crystal  symmetry  case  functional  result
InRh2Si  P4/mmm  on the lattice of MgRh2Si  r²SCAN  (ρλ)_ab 12.04 10⁻¹⁶ Ω m²; ρλ figure of merit for c-axis transport 12.20 10⁻¹⁶ Ω m²
TaSn  I4/mmm, No. 139  constrained to the VSn lattice  PBEsol  (ρλ)_ab 7.828 10⁻¹⁶ Ω m²; ρλ figure of merit for c-axis transport 21.29 10⁻¹⁶ Ω m²
PtIr2  P-3m1, No. 164  -  PBEsol  (ρλ)_ab 4.254 10⁻¹⁶ Ω m²; ρλ figure of merit for c-axis transport 5.004 10⁻¹⁶ Ω m²
RuAl5  P-3m1  -  PBEsol  (ρλ)_ab 7.451 10⁻¹⁶ Ω m²; ρλ figure of merit for c-axis transport 7.700 10⁻¹⁶ Ω m²; Hill-averaged Poisson ratio 0.281; longitudinal sound velocity vl (polycrystalline) 6.511 km s⁻¹; transverse sound velocity vt of the polycrystalline aggregate 3.594 km s⁻¹; Debye temperature from elastic wave velocities 478.8 K
CaMg2Au2  I4/mmm, No. 139  -  PBEsol  (ρλ)_ab 12.32 10⁻¹⁶ Ω m²; ρλ figure of merit for c-axis transport 11.35 10⁻¹⁶ Ω m²; Hill-averaged Poisson ratio 0.361; longitudinal sound velocity vl (polycrystalline) 3.451 km s⁻¹; transverse sound velocity vt of the polycrystalline aggregate 1.608 km s⁻¹; Debye temperature from elastic wave velocities 192.7 K
HfTiTaN3  I4mm  -  PBEsol  (ρλ)_ab 5.183 10⁻¹⁶ Ω m²; ρλ figure of merit for c-axis transport 13.82 10⁻¹⁶ Ω m²; Hill-averaged Poisson ratio 0.270; longitudinal sound velocity vl (polycrystalline) 6.504 km s⁻¹; transverse sound velocity vt of the polycrystalline aggregate 3.651 km s⁻¹; Debye temperature from elastic wave velocities 552.5 K
AuCd2Ga  R3m, No. 160  constrained to the AuIn2Ga lattice  PBEsol  (ρλ)_ab 10.94 10⁻¹⁶ Ω m²; ρλ figure of merit for c-axis transport 10.54 10⁻¹⁶ Ω m²
YZrB4  P6/mmm, No. 191  -  PBEsol  (ρλ)_ab 11.70 10⁻¹⁶ Ω m²; ρλ figure of merit for c-axis transport 15.15 10⁻¹⁶ Ω m²; Hill-averaged Poisson ratio 0.133; longitudinal sound velocity vl (polycrystalline) 9.170 km s⁻¹; transverse sound velocity vt of the polycrystalline aggregate 5.966 km s⁻¹; Debye temperature from elastic wave velocities 878.9 K
BaAuZn2  R-3m, No. 166  -  r²SCAN  (ρλ)_ab 10.66 10⁻¹⁶ Ω m²; ρλ figure of merit for c-axis transport 27.05 10⁻¹⁶ Ω m²
TiCu2Sn  P4/mmm  on the lattice of TiCu2Ge  PBEsol  (ρλ)_ab 10.55 10⁻¹⁶ Ω m²; ρλ figure of merit for c-axis transport 12.60 10⁻¹⁶ Ω m²
TiAuSi2  P4/mmm, No. 123  constrained to the TiAuAl2 lattice  r²SCAN  (ρλ)_ab 11.53 10⁻¹⁶ Ω m²; ρλ figure of merit for c-axis transport 9.858 10⁻¹⁶ Ω m²
VMoAs2  P-3m1, No. 164  constrained to the VMoP2 lattice  PBEsol  (ρλ)_ab 13.81 10⁻¹⁶ Ω m²; ρλ figure of merit for c-axis transport 12.16 10⁻¹⁶ Ω m²
CuNiGaAl  P4mm  -  r²SCAN  (ρλ)_ab 9.613 10⁻¹⁶ Ω m²; ρλ figure of merit for c-axis transport 12.76 10⁻¹⁶ Ω m²
BaCaRh2Ge2  P4mm, No. 99  -  PBEsol  (ρλ)_ab 22.52 10⁻¹⁶ Ω m²; ρλ figure of merit for c-axis transport 15.60 10⁻¹⁶ Ω m²; Hill-averaged Poisson ratio 0.204; longitudinal sound velocity vl (polycrystalline) 3.463 km s⁻¹; transverse sound velocity vt of the polycrystalline aggregate 2.112 km s⁻¹; Debye temperature from elastic wave velocities 243.7 K
La2PdCuGe2  P-6m2, No. 187  -  PBEsol  (ρλ)_ab 16.94 10⁻¹⁶ Ω m²; Hill-averaged Poisson ratio 0.320; longitudinal sound velocity vl (polycrystalline) 4.261 km s⁻¹; transverse sound velocity vt of the polycrystalline aggregate 2.193 km s⁻¹; Debye temperature from elastic wave velocities 261.5 K
Cu3Sn  I4/mmm, No. 139  -  r²SCAN  (ρλ)_ab 9.280 10⁻¹⁶ Ω m²
Au2In3Ag  R3m, No. 160  -  PBEsol  (ρλ)_ab 11.12 10⁻¹⁶ Ω m²; ρλ figure of merit for c-axis transport 13.48 10⁻¹⁶ Ω m²; Hill-averaged Poisson ratio 0.415; longitudinal sound velocity vl (polycrystalline) 3.132 km s⁻¹; transverse sound velocity vt of the polycrystalline aggregate 1.196 km s⁻¹; Debye temperature from elastic wave velocities 143.4 K
L11 PdAg  -  -  PBEsol  (ρλ)_ab 7.572 10⁻¹⁶ Ω m²; ρλ figure of merit for c-axis transport 13.27 10⁻¹⁶ Ω m²
HfZr2Pd  P4/mmm, No. 123  -  PBEsol  (ρλ)_ab 11.26 10⁻¹⁶ Ω m²; Hill-averaged Poisson ratio 0.327; longitudinal sound velocity vl (polycrystalline) 4.431 km s⁻¹; transverse sound velocity vt of the polycrystalline aggregate 2.248 km s⁻¹; Debye temperature from elastic wave velocities 277.3 K
BaSrZnGa  R3m, No. 160  -  PBEsol  (ρλ)_ab 18.31 10⁻¹⁶ Ω m²; ρλ figure of merit for c-axis transport 28.77 10⁻¹⁶ Ω m²
K  Im-3m, No. 229  -1% isotropic strain within the (001) plane  LDA  (ρλ)_ab 19.05 10⁻¹⁶ Ω m²; ρλ figure of merit for c-axis transport 19.07 10⁻¹⁶ Ω m²; strain-induced change in total energy 0.351 meV per atom; average in-plane stress (tensile positive) -0.104 GPa
Y2ZrInO  P4/mmm, No. 123  -  PBEsol  (ρλ)_ab 16.62 10⁻¹⁶ Ω m²; ρλ figure of merit for c-axis transport 20.49 10⁻¹⁶ Ω m²; Hill-averaged Poisson ratio 0.284; longitudinal sound velocity vl (polycrystalline) 5.068 km s⁻¹; transverse sound velocity vt of the polycrystalline aggregate 2.781 km s⁻¹; Debye temperature from elastic wave velocities 340.5 K
PtAu  R-3m  -  PBEsol  (ρλ)_ab 7.385 10⁻¹⁶ Ω m²; ρλ figure of merit for c-axis transport 11.65 10⁻¹⁶ Ω m²
fluorite-type NiSi2  -  +3.6% (111) biaxial strain, out-of-plane dimension fixed  PBEsol  (ρλ)_ab 11.38 10⁻¹⁶ Ω m²; ρλ figure of merit for c-axis transport 13.64 10⁻¹⁶ Ω m²; strain-induced change in total energy 34.74 meV per atom; average in-plane stress (tensile positive) 10.94 GPa
Ba2NiCu  R3m, No. 160  constrained to the Ba2PtCu lattice  r²SCAN  (ρλ)_ab 17.56 10⁻¹⁶ Ω m²; ρλ figure of merit for c-axis transport 22.64 10⁻¹⁶ Ω m²
CaCu2Ga3  P6/mmm, No. 191  -  PBEsol  (ρλ)_ab 12.61 10⁻¹⁶ Ω m²; ρλ figure of merit for c-axis transport 13.31 10⁻¹⁶ Ω m²; Hill-averaged Poisson ratio 0.238; longitudinal sound velocity vl (polycrystalline) 4.998 km s⁻¹; transverse sound velocity vt of the polycrystalline aggregate 2.932 km s⁻¹; Debye temperature from elastic wave velocities 381.6 K
Y2TiNbGe2  P-4m2, No. 115  -  r²SCAN  (ρλ)_ab 16.93 10⁻¹⁶ Ω m²; ρλ figure of merit for c-axis transport 76.98 10⁻¹⁶ Ω m²
ScCu2  P6/mmm  on the lattice of ScZn2  PBEsol  (ρλ)_ab 7.769 10⁻¹⁶ Ω m²; ρλ figure of merit for c-axis transport 15.61 10⁻¹⁶ Ω m²
Ti2Mo  I4/mmm, No. 139  -  PBEsol  (ρλ)_ab 5.225 10⁻¹⁶ Ω m²; ρλ figure of merit for c-axis transport 9.859 10⁻¹⁶ Ω m²
SrPtAs  P-6m2, No. 187  -  PBEsol  (ρλ)_ab 11.50 10⁻¹⁶ Ω m²; ρλ figure of merit for c-axis transport 36.38 10⁻¹⁶ Ω m²; relative energy E_rel (reference: P63/mmc structure) -4.32 meV per atom
LaGa2  P6/mmm, No. 191  -  r²SCAN  (ρλ)_ab 16.83 10⁻¹⁶ Ω m²; ρλ figure of merit for c-axis transport 24.03 10⁻¹⁶ Ω m²
Ru2Pt  I4/mmm  -  optB86b-vdW  (ρλ)_ab 4.423 10⁻¹⁶ Ω m²; ρλ figure of merit for c-axis transport 9.869 10⁻¹⁶ Ω m²